Simulation summary

| compound | space group | case | theory | remark | result |
|---|---|---|---|---|---|
| BaAuSn | - | slab model of the (11-20) surface, approximately 12 Å thick | DFT-PBEsol | - | mean density of states in a window of roughly ±0.2 eV centred on E_F 0.613 states/eV per atom |
| CaCu2Al | R-3m | - | DFT-r2SCAN | - | mean density of states in a window of roughly ±0.2 eV centred on E_F 0.398 states/eV per atom; average Fermi velocity 7.945 10⁵ m/s |
| Mo2CrRuN4 | P-3m1 | - | DFT-r2SCAN | - | mean density of states in a window of roughly ±0.2 eV centred on E_F 0.719 states/eV per atom |
| BaIrGe | P4/nmm | - | r2SCAN-L | - | mean density of states in a window of roughly ±0.2 eV centred on E_F 0.651 states/eV per atom |
| Ag4In | R-3m | (0001) surface, 11.7 Å film | DFT-PBEsol | doubtful | mean density of states in a window of roughly ±0.2 eV centred on E_F 0.376 states/eV per atom |
| (11-20)-oriented NiAgCu3 surface | R3m | thickness t = 7.8 Å | DFT-PBEsol | - | mean density of states in a window of roughly ±0.2 eV centred on E_F 0.591 states/eV per atom; near-E_F spin polarization -29.24 %; largest local spin magnetic moment μ_spin 0.473 Bohr magnetons |
| (100)-oriented ordered Mn2Ga0.5Al2.5 surface | C2/m | thickness t = 17.7 Å | r2SCAN+rVV10 | - | mean density of states in a window of roughly ±0.2 eV centred on E_F 0.454 states/eV per atom; near-E_F spin polarization -27.91 %; largest local spin magnetic moment μ_spin 4.047 Bohr magnetons |
| LaScSe2 | R-3m | (11-20) surface, 15.9 Å film | HSE12s | - | mean density of states in a window of roughly ±0.2 eV centred on E_F 0.542 states/eV per atom |
| (110)-oriented SrCd2 surface | Imma | thickness t = 6.4 Å | WC | - | mean density of states in a window of roughly ±0.2 eV centred on E_F 0.687 states/eV per atom |
| (110)-oriented Ru3RhAl4 surface | P4/mmm | thickness t = 4.2 Å | DFT-r2SCAN | - | mean density of states in a window of roughly ±0.2 eV centred on E_F 1.063 states/eV per atom |
| (0001)-oriented V2Mo2Al3 surface | R-3m | thickness t = 12.3 Å | DFT-HSE06 | - | mean density of states in a window of roughly ±0.2 eV centred on E_F 0.506 states/eV per atom |
| BaIr2In5 | Immm | - | optPBE-vdW | - | mean density of states in a window of roughly ±0.2 eV centred on E_F 0.510 states/eV per atom |
| (001)-oriented Sc5GeS4 surface | I4/m | thickness t = 10.4 Å | r2SCAN+D3(BJ)-ATM | - | mean density of states in a window of roughly ±0.2 eV centred on E_F 0.379 states/eV per atom |
| (100)-oriented Cu8In surface | I4/mmm | thickness t = 3.9 Å | DFT-r2SCAN | - | mean density of states in a window of roughly ±0.2 eV centred on E_F 0.331 states/eV per atom |
| (100)-oriented AuCu2NiSn2 surface | C2/m | thickness t = 6.5 Å | DFT-r2SCAN | doubtful | mean density of states in a window of roughly ±0.2 eV centred on E_F 0.599 states/eV per atom |
| (100)-oriented Sc5Co surface | C2/m | thickness t = 15.2 Å | DFT-HSE06 | - | mean density of states in a window of roughly ±0.2 eV centred on E_F 0.885 states/eV per atom |
| (10-10)-oriented Mg3Ru2PtSn3 surface | P-62m | thickness t = 12.9 Å | DFT-r2SCAN | doubtful | mean density of states in a window of roughly ±0.2 eV centred on E_F 0.505 states/eV per atom |
| (010)-oriented YbH2O2Cl surface | P21/m | thickness t = 5.3 Å | DFT-PBEsol | doubtful: the average over energy may be far from the value at the Fermi level itself, and can even change the other way | mean density of states in a window of roughly ±0.2 eV centred on E_F 3.224 states/eV per atom |
| (110)-oriented RuRh2Pt surface | P4mm | thickness t = 7.6 Å | DFT-PBEsol | - | mean density of states in a window of roughly ±0.2 eV centred on E_F 1.548 states/eV per atom |
| (100)-oriented La6PtZn5 surface | Cmmm | thickness t = 7.8 Å | DFT-r2SCAN | - | mean density of states in a window of roughly ±0.2 eV centred on E_F 0.867 states/eV per atom |
| (110)-oriented Au2GaSn2 surface | Cmc21 | thickness t = 8.1 Å | vdW-DF-cx | - | mean density of states in a window of roughly ±0.2 eV centred on E_F 0.402 states/eV per atom |
| (110)-oriented Sr4ZnIn surface | P4/mmm | thickness t = 11.2 Å | r2SCAN+SOC | - | mean density of states in a window of roughly ±0.2 eV centred on E_F 0.769 states/eV per atom |
| (100)-oriented Zr6AuAg surface | I4/mmm | thickness t = 6.7 Å | DFT-PBEsol | - | mean density of states in a window of roughly ±0.2 eV centred on E_F 1.613 states/eV per atom |
| (100)-oriented Ag2Al surface | C2/m | thickness t = 4.9 Å | DFT-r2SCAN | - | mean density of states in a window of roughly ±0.2 eV centred on E_F 0.413 states/eV per atom |